GaGeMn (#129), Sb(Ge), 1 in every 8 substituted | PBEsol+DMFT | largest persistent d-electron local moment in the paramagnet: 2.600 μB | maximum equal-time d-shell moment: 3.022 μB
Co2NiW (100) surface (#119), 3.5 Å thin film | PBEsol+DMFT | largest persistent d-electron local moment in the paramagnet: 1.228 μB | maximum equal-time d-shell moment: 1.764 μB | mass enhancement m*/m: 2.845
AuCuF6 (C2) | PBEsol+DMFT | largest persistent d-electron local moment in the paramagnet: 0.457 μB | maximum equal-time d-shell moment: 0.985 μB
rock-salt SnTe (Fm-3m), Co substituting for Sn, 1 in 16 | PBEsol+DMFT | largest persistent d-electron local moment in the paramagnet: 2.913 μB | maximum equal-time d-shell moment: 2.942 μB
B2CrO6Zn (#148), Va(Cr)⁰, 40 atoms per supercell | PBEsol+DMFT | largest persistent d-electron local moment in the paramagnet: 2.606 μB | maximum equal-time d-shell moment: 2.900 μB
Chevrel-phase Mo6Se8Sr | PBEsol+DMFT | largest persistent d-electron local moment in the paramagnet: 0.156 μB | maximum equal-time d-shell moment: 1.719 μB
Cu4MnSe4 (001) surface (#121), 22.2 Å thin film | PBEsol+DMFT | largest persistent d-electron local moment in the paramagnet: 3.796 μB | maximum equal-time d-shell moment: 3.934 μB
MnCo2CuN (P2/m) | PBEsol+DMFT | largest persistent d-electron local moment in the paramagnet: 3.290 μB | maximum equal-time d-shell moment: 3.504 μB
CrFe2AlC (P4/mmm) | PBEsol+DMFT | largest persistent d-electron local moment in the paramagnet: 1.226 μB | maximum equal-time d-shell moment: 2.272 μB
Al2FeIr2PdTi2 (#115), Ti(Ir)⁰ (14-fold site), 32 atoms per supercell | PBEsol+DMFT | largest persistent d-electron local moment in the paramagnet: 1.326 μB | maximum equal-time d-shell moment: 2.003 μB
Fe4NbTi (#216), Os(Fe), 1 in every 16 substituted | PBEsol+DMFT | largest persistent d-electron local moment in the paramagnet: 0.857 μB | maximum equal-time d-shell moment: 2.016 μB
Mg2Y3CrS8 (R-3m) | PBEsol+DMFT | largest persistent d-electron local moment in the paramagnet: 3.186 μB | maximum equal-time d-shell moment: 3.377 μB
Au6CrPd2 (#12) | PBEsol+DMFT (remark: not the ground state) | largest persistent d-electron local moment in the paramagnet: 4.440 μB | maximum equal-time d-shell moment: 4.509 μB
Co4Pt2TaTi (#25), Va(Co)⁰ (site 1 of 4), 32 atoms per supercell | PBEsol+DMFT | largest persistent d-electron local moment in the paramagnet: 0.660 μB | maximum equal-time d-shell moment: 1.598 μB
CoCu3Mn4Zn8 (#69) | PBEsol+DMFT | largest persistent d-electron local moment in the paramagnet: 3.034 μB | maximum equal-time d-shell moment: 3.255 μB
Cr5Fe3Mn3Si5 (#160) | PBEsol+DMFT | largest persistent d-electron local moment in the paramagnet: 2.463 μB | maximum equal-time d-shell moment: 2.889 μB
NiSi2YZn (#119) | PBEsol+DMFT | largest persistent d-electron local moment in the paramagnet: 0.026 μB | maximum equal-time d-shell moment: 0.955 μB | mass enhancement m*/m: 1.080
Sc5Cu5O13 (P1), Y substituting for Sc (site 3 of 5), 10% Y | PBEsol+DMFT | largest persistent d-electron local moment in the paramagnet: 0.766 μB | maximum equal-time d-shell moment: 0.946 μB
CrNaO6Si2 (#15) | PBEsol+DMFT | largest persistent d-electron local moment in the paramagnet: 2.943 μB | maximum equal-time d-shell moment: 3.072 μB
F2MnS2Sr2 (#115), Sr(Mn)⁰, 28 atoms per supercell | PBEsol+DMFT | largest persistent d-electron local moment in the paramagnet: 4.708 μB | maximum equal-time d-shell moment: 4.740 μB
V12CuGe3 (Pmmm) | PBEsol+DMFT | largest persistent d-electron local moment in the paramagnet: 0.507 μB | maximum equal-time d-shell moment: 1.940 μB
IrTiZn2 (#216) | PBEsol+DMFT | largest persistent d-electron local moment in the paramagnet: 0.185 μB | maximum equal-time d-shell moment: 1.643 μB
Fe2Hf3Se4Ti3Zr6 (#157) | PBEsol+DMFT | largest persistent d-electron local moment in the paramagnet: 0.286 μB | maximum equal-time d-shell moment: 1.781 μB | mass enhancement m*/m: 1.168
CoGaMn2 (#216), Li(Ga), 1 in every 8 substituted | PBEsol+DMFT | largest persistent d-electron local moment in the paramagnet: 3.462 μB | maximum equal-time d-shell moment: 3.642 μB
SrRuFeGe2 (I-4m2) | PBEsol+DMFT | largest persistent d-electron local moment in the paramagnet: 1.775 μB | maximum equal-time d-shell moment: 2.300 μB
Br3CsNi (11-20) surface (#194), 7.4 Å thin film | PBEsol+DMFT | largest persistent d-electron local moment in the paramagnet: 1.882 μB | maximum equal-time d-shell moment: 1.914 μB
Fe2MnGeN (I4/mcm), (100) surface, 7.7 Å film | PBEsol+DMFT (remark: not the ground state) | largest persistent d-electron local moment in the paramagnet: 2.193 μB | maximum equal-time d-shell moment: 2.768 μB
Co2Sb3 (#167) | PBEsol+DMFT | largest persistent d-electron local moment in the paramagnet: 0.140 μB | maximum equal-time d-shell moment: 1.348 μB | mass enhancement m*/m: 1.270
Al3IrNbTa (#186) | PBEsol+DMFT | largest persistent d-electron local moment in the paramagnet: 0.086 μB | maximum equal-time d-shell moment: 1.740 μB | mass enhancement m*/m: 1.038
Ge2PV6 (#157) | PBEsol+DMFT | largest persistent d-electron local moment in the paramagnet: 0.304 μB | maximum equal-time d-shell moment: 1.892 μB
Co2NiPt3 (#164) | PBEsol+DMFT | largest persistent d-electron local moment in the paramagnet: 1.593 μB | maximum equal-time d-shell moment: 1.914 μB | mass enhancement m*/m: 3.453
AuGeRhS4 (#74) | PBEsol+DMFT | largest persistent d-electron local moment in the paramagnet: 0.018 μB | maximum equal-time d-shell moment: 1.190 μB